Calculated properties

Within harmonic transition-state theory on optB88-vdW//rev-vdW-DF2, the reaction HMe-amd* → Me-amd* + H* on Ni/Si-terminated NiSi(111) (HMe-amd: N,N'-dimethylacetamidine, Me-amd: N,N'-dimethylacetamidinate) (remark: the same calculation in rev-vdW-DF2 missed its lab check on barriers) is found to have a lg(k_fwd/s⁻¹) at 200 °C of 7.0, a lg(k_fwd/s⁻¹) at 300 °C of 8.1, a lg(k_fwd/s⁻¹) at 400 °C of 9.0, a common logarithm of the rate constant of the back reaction in s⁻¹ per site, at 300 °C and unit coverages of 3.5 and a log10 of the reaction probability per gas-surface collision at 300 °C of 0.0. Within B2GP-PLYP-D3(BJ)//ωB97X-D3(BJ), the gas-phase dissociation CHCl3 → CCl3 + H (remark: not checked against measurements) is found to have a BDE at 0 K of 3.85 eV. Within PBE0-D3(BJ)//ωB97X-D3(BJ), the gas-phase dissociative ionization e⁻ + ScCl3(CO) → ScCl2(CO) + Cl⁺ + 2 e⁻ (remark: not checked against measurements) is found to have a reaction threshold energy from thermochemistry at 0 K of 17.59 eV. Within r²SCAN+rVV10, a shorted SrRuO₃(001)/PbZr₀.₅Ti₀.₅O₃(001)/SrRuO₃(001) MFM stack (tetragonal P4mm ferroelectric, RuO₂ electrode termination) (17 cation planes thick, ending in PbO, ordered alloy, cubic perovskite SrRuO3 strained to fit the film, abrupt single-domain model, planes counted from the interface that the polarization points away from) (remark: not checked against measurements) is found to have a mean net Bader charge on the cations of cation layer 13 of 1.40 e, a mean net Bader charge on the cations of cation layer 14 of 2.46 e, a mean net Bader charge on the cations of cation layer 15 of 1.40 e, a mean net Bader charge on the cations of cation layer 16 of 2.46 e and a mean net Bader charge on the cations of cation layer 17 of 1.39 e. An In atom (bonded to 6 O at 2.06 to 2.34 Å) in amorphous In-Ga-Zn oxide (In:Ga:Zn = 1:1:4) (defect-free, quenched sample 4) was studied in DFT (r2SCAN) (remark: such values missed their lab check, which had only other elements; a learned potential made the glass), where its ¹¹⁵In C_Q equals -251 MHz and its electric-field-gradient (EFG) asymmetry η equals 0.73. Within rev-vdW-DF2, Si in place of one W atom 4.6 Å below the W(100) surface (remark: this method missed its lab check on pure metals) is found to have an E_f(Si_W) with respect to solid Si and W of 0.88 eV. the aqueous reaction H2O2 + H16OSi10 (SMILES O[Si]12[SiH2][SiH]3[SiH2][SiH]([SiH2][SiH]([SiH2]3)[SiH2]1)[SiH2]2) → H2O + H16O2Si10 (SMILES O[Si]12O[SiH2][SiH]3[SiH2][SiH]([SiH2][SiH]([SiH2]3)[SiH2]1)[SiH2]2) (1 M undissociated species in pure water, implicit solvent only) was studied in DLPNO-CCSD(T)/CBS//B3LYP-D4 plus ωB97M-V/SMD solvation (remark: checked against only a few measurements), where its Gibbs free energy of reaction at 25 °C equals -504.8 kJ mol⁻¹. Within DFT (r2SCAN), Re on Hf's site in HfO2 [Pca21] is found to have a Q_Bader(Re), q = +3 of 3.07 e, a Q_Bader(Re), q = +2 of 2.84 e, a Q_Bader(Re), q = +1 of 2.58 e, a Q_Bader(Re), q = 0 of 2.26 e, a Q_Bader(Re), q = -1 of 1.84 e and a Q_Bader(Re), q = -2 of 1.39 e. Within rev-vdW-DF2, the reaction Pt(MeCp)* + H* → Pt* + MeCpH* on Si-terminated PtSi(011) (axes b < a < c) (MeCpH: 1-methylcyclopentadiene) (remark: this method missed its lab check; the saddle is only one stage's, and another may be higher; DFT didn't follow the whole path; the saddle is mainly another motion than the bond's breaking) is found to have a transition-state energy relative to the separately adsorbed reactants of 1.70 eV. Within RPBE//rev-vdW-DF2, MoCl4 adsorbed on Mo(110) precovered with 10.7 H per nm² (1.12 nm² cell) (remark: the same calculation in rev-vdW-DF2 missed its lab check on clean surfaces; it may split as it lands) is found to have a chemisorption or physisorption energy (negative if bound) of -2.12 eV. Within DLPNO-CCSD(T)/CBS//B3LYP-D4 plus ωB97M-V/SMD solvation, water-mediated B–F bond cleavage in aqueous [BF₃–F]⁻ (direct pathway with no adduct intermediate, in pure water, 3 extra water molecules treated explicitly) (remark: this method missed its lab check) is found to have a free energy of the pre-reaction complex with respect to the isolated reactants at 25 °C of 20.1 kJ mol⁻¹, a transition-state free energy relative to infinitely separated reactants at 25 °C (B–O bond forms as B–F bond breaks) of 136.4 kJ mol⁻¹ and a relative Gibbs energy of the post-reaction complex (25 °C, separated reactants as zero) of 46.4 kJ mol⁻¹. Within hybrid DFT (HSE06), O vacancy close to the Si(110)/SiO₂ interface (a-SiO₂ side, 3.4 Å from interface 2, site with 2 Si nearest neighbors) (remark: one site in one model; this method missed its lab check) is found to have an isotropic 29Si hyperfine splitting constant of the atom bearing the most spin density, in the +1 charge state of -1077.0 MHz. NO adsorbed on the α-cristobalite SiO₂ (101) surface with 2.4 OSiMe3 nm⁻² and 2.4 OH nm⁻² (coverage 0.61 per nm², reacted: CH3NO (with CH3 from the surface, on Si)) was studied in r²SCAN+rVV10 (remark: not checked against measurements; one of several forms of this termination; other products may be lower), where its reactive adsorption energy from the gas (negative if exothermic) equals -1.17 eV. CH₃OH* → CH₃O* + H* on the Mo/N-terminated β-Mo₂N(001) surface was studied in r²SCAN+rVV10//rev-vdW-DF2 (remark: the same calculation in rev-vdW-DF2 missed its lab check), where its activation energy (E_a) relative to the adsorbed reactant state equals 0.55 eV and its saddle-point energy with respect to the gaseous reactant equals -0.54 eV. Within DLPNO-CCSD(T)/CBS//B3LYP-D4 plus ωB97M-V/SMD solvation, the aqueous Si(OH)₃-CH₂SiH₃ + H₃O⁺ acid hydrolysis reaction (Si–C cleavage, cluster model of SiC or SiCO) (1 further explicit water, etchant at 1 mol/L, dissociative path) (remark: this method missed its lab check; no saddle was found, so a constrained structure stands in for it; with so few waters the separated reactants lie too high, so the etchant seems too reactive) is found to have a Gibbs energy of the second transition state relative to the separated reactants (Si-C breaks, 25 °C) of 143.6 kJ/mol and a free energy of the Si–O bond-forming transition state TS3 relative to the isolated reactants at 25 °C of 118.2 kJ mol⁻¹. Within ωB97M-V/SMD//B3LYP-D4, the intermediate in the aqueous cleavage of the Si-H bond of Si(OSiH3)2(SiH3)-H (a cluster model of silicon's native oxide) by water (3 further explicit waters, in pure water, associative path; at this point: adduct) is found to have a Si–H(leaving group) Wiberg bond index of 0.81, a central Si atomic charge (IAO) of 1.23 e and an IAO charge q(H) of the leaving atom of -0.23 e. Within hybrid DFT (HSE06), a substitutional B impurity at the O site in ferroelectric LiNbO₃ [R3c, No. 161] (using elemental reference phases for the atomic chemical potentials) (remark: an unsure finite-size correction; not checked against measurements) is found to have a defect formation energy at mid-gap of -0.93 eV, a preferred defect charge q with the electron chemical potential at mid-gap of 5 e and a defect formation energy ΔH_D,q (q = +5, E_F = E_V) of -14.00 eV. Within DFT (r2SCAN), a freestanding [110]-oriented nanowire, 0.63 nm in diameter, of Rh [Fm-3m, No. 225] (6 atoms/cell) is found to have a proportion of bulk bonds up to 3.23 Å long missing from the unrelaxed as-cut structure of 39 % and a proportion of under-coordinated atoms in the unrelaxed, as-cut geometry of 100 %. The complex formed by substitutional N and substitutional B in Si (global-minimum configuration found for each charge state) was studied in hybrid DFT (HSE06), where its Fermi level above E_V at which the stable charge state changes between 0 and -1, for a hydrostatic volume change of -1.5% equals 0.946 eV, its Fermi level above E_V at which the stable charge state changes between 0 and -1, for a hydrostatic volume change of +1.5% equals 0.980 eV, its charge transition level ε(0/-1) relative to the VBM at -2% biaxial strain in the (001) plane, most favorable defect orientation equals 0.833 eV, its Fermi level above E_V at which the stable charge state changes between 0 and -1, for the lowest-energy defect orientation at -1% strain under uniaxial stress along [110] equals 0.879 eV and its Fermi level above E_V at which the stable charge state changes between 0 and -1, for the lowest-energy defect orientation at +1% strain under uniaxial stress along [110] equals 0.927 eV. electron-impact ion-pair formation from gas-phase Co(O₂CH) giving Co⁺ + O₂CH⁻ was studied in B2GP-PLYP-D3(BJ)//ωB97X-D3(BJ) (remark: not checked against measurements; the double hybrid and the other functionals disagree; spin-contaminated; an electronic state is unsure), where its reaction threshold energy from thermochemistry at 0 K equals 7.33 eV. A Si atom (in C3H7Cl2Si; bonded to C and 2 Cl, and to O of the surface) of the adsorbed product of the step O-H* + Si(nPr)Cl3 → O-Si(nPr)Cl2* + HCl on (0001)-oriented α-Al₂O₃ with its surface hydroxylated to 15.3 bridging OH per nm² (coverage 0.73 × 10¹⁴ cm⁻²) was studied in r²SCAN ΔSCF on r²SCAN+rVV10 geometries (remark: its lab check passed, but had no case like this; the product may have lower forms), where its Si 2p3/2 XPS peak position on a binding-energy scale zeroed at the adsorbate-free surface's vacuum level and calibrated with one measured line equals 106.57 eV. The reaction Si-CH3 + H2 → Si-H + CH4 of one molecule with one Si-CH3 bond in methylated silica glass (SiCOH) with three Si atoms for every two methyl groups (simulation cell Si₂₇C₁₈O₄₅H₅₄) (one representative site, d(Si–C) = 1.84 Å, attacked Si bound to 3 O + 1 C, leaving C to 3 H + 1 Si, ∠Si–C–X = 110°, 110°, 111°) was studied in PBE0-D3(BJ) on r²SCAN+rVV10 geometries (remark: barely checked against measurements; the glass is a bond-switching model; other bonds change too; probably about 0.2 eV too low, to judge by coupled cluster on molecules), where its transition-state energy relative to the gas-phase molecule and pristine glass equals 2.97 eV and its barrier height from the molecule's lowest-energy configuration adjacent to the bond equals 3.12 eV. Within HSE06//r²SCAN+rVV10, the reaction OH(surface) + HCl(g) → Cl(surface) + H2O(g) on (0001)-oriented GaN with OH (θ = 0.75) and H₂O (θ = 0.25) on separate top Ga atoms, after Cl-for-OH substitution at an areal density of 2.9 × 10¹⁴ cm⁻² (A = 1.05 nm² per surface cell) (remark: not checked against measurements; the polar slab has an unscreened field; the starting surface has a lower form) is found to have a mean energy change of the reaction on going from zero to this coverage of -0.53 eV and an average reaction energy from 1.0 per nm² to this coverage of -0.49 eV. An O atom (bonded to 1 In and 2 Ga; to 1 In and 3 Ga without the defect; 3.83 Å from the defect) at interstitial H (charge -1; as H on metal; nearest metals In at 1.9 Å, Ga at 2.4 Å, In at 2.6 Å, Ga at 2.9 Å and In at 3.0 Å) in amorphous In-Ga oxide (In:Ga = 2:1) was studied in DFT (r2SCAN) (remark: not checked against measurements; a learned potential made the glass; usually not the lowest form at this charge; without the cell's charged background, about 0.2 eV higher per unit of positive charge; with the core hole its sign may differ), where its ΔE_B(O 1s, initial state) with respect to the pristine-film O average equals -0.31 eV and its initial-state ΔBE(O 1s) vs. the same atom without the defect equals -0.17 eV. the aqueous equilibrium [MoO3(OH)]⁻ + C6H5NO2 ⇌ [MoO3(C6H4NO2)(H2O)]⁻ (ligand, in any protonation state: picolinate) was studied in PBE0-D3(BJ)/SMD//B3LYP-D4 with no outer waters (remark: not checked against measurements, and ωB97M-V/SMD's mean absolute error on binding constants is 8.1 log units), where its common logarithm of the reaction equilibrium constant at 25 °C equals -0.1. Within CCSD(T)//ωB97X-D3(BJ), the gas-phase dissociative electron attachment e⁻ + CHF2Br → CF2Br + H⁻ (remark: not checked against measurements) is found to have a reaction threshold energy from thermochemistry at 0 K of 3.56 eV. a substitutional fluorine impurity (F_O) in an amorphous oxide of Ga and Zn in the atomic ratio 5:1 (O site, d(Ga–O) = 1.84, 1.92, 1.96 Å in the defect-free cell) was studied in DFT (r2SCAN) (remark: a learned potential made the glass; not checked against measurements; one site in one model), where its (+/−) thermodynamic transition level below the conduction band edge equals -0.64 eV. One HF molecule in fluorinated silicate glass (SiOF) containing 7 at.% F (Si₃₆F₈O₆₈ cell) (lowest-energy site in one cell, centered 2.61 Å from the nearest atom of the pristine glass, shortest contact H–O 1.71 Å) was studied in r²SCAN on r²SCAN+rVV10 geometries (remark: not checked against measurements; the glass is a bond-switching model), where its E_sol (vs. free gas, < 0 if bound) equals -0.34 eV. An In atom (bonded to 5 O; 3.65 Å from the defect) at an O vacancy (charge 0; the missing O was bonded to 3 In; nearest metals In at 1.9 Å, In at 2.0 Å, In at 3.0 Å, Zn at 3.3 Å and In at 3.6 Å) in amorphous InGaZnO4 of low density (4.75 g/cm³) was studied in DFT (r2SCAN) (remark: such values missed their lab check, which had only other elements; a learned potential made the glass), where its ¹¹⁵In C_Q equals 271 MHz and its electric-field-gradient (EFG) asymmetry η equals 0.49. The recoil ejection of Ge from the surface of bare Ge(111), with adatoms and rest atoms (2×2) (kick along the outward normal to the Ge atom, which has 3 Ge-Ge bonds to the surface and lies 0.73 Å below the highest atom, 1.66 nm² cell at 0 K) was studied in r²SCAN+rVV10 on r²SCAN geometries (remark: the same calculation in r2SCAN missed its lab check on differences between elements' cohesive energies), where its rigid dissociation energy for loss of neutral Ge (no atoms relaxed) equals 5.51 eV. Within HSE06 on r²SCAN geometries, an H atom (neighbours In at 1.82 Å (which has 5 O), In at 2.07 Å (4 O); nearest O at 2.61 and 2.68 Å) at an O vacancy holding one H (charge -1; as H on metal; the missing O was bonded to 3 In and 1 Ga; nearest metals In at 1.8 Å, In at 2.4 Å, Ga at 2.6 Å, In at 3.5 Å and In at 3.6 Å) in amorphous In-Ga-Zn oxide (In:Ga:Zn = 2:1:1) (remark: such values missed their lab check, which had only other elements; a learned potential made the glass; it may ionize in a larger cell; metals trap two of the electrons, and in HSE06 such forms are almost never as stable as charge +1; includes a lasting rearrangement of the glass) is found to have a ²H quadrupole coupling C_Q (eQV_zz/h) of 0.043 MHz and an electric-field-gradient (EFG) asymmetry η of 0.57. Within DFT (r2SCAN), a substitutional Y impurity at the Sn site in rutile SnO₂ (charge state -1) is found to have a shortest Y–O distance around Y (×2) of 2.18 angstrom, a stretching force constant between yttrium and each of its 2 nearest oxygen atoms of 6.7 eV/Å², an Y–O distance (3rd to 6th nearest O atoms) of 2.22 angstrom and an Y–O stretching force constant for the 3rd to 6th nearest O atoms of 5.7 eV/Å².